DFT results

Calculations on ordered Ba0.25Sr0.25Ca0.5S2 (#89) with M08-SO yield a computed smallest direct gap of 4.106 eV.

With HSE06, we obtain for Br6 Pb1 Sb1 Tl1 (#149) a computed smallest direct gap of 2.948 eV.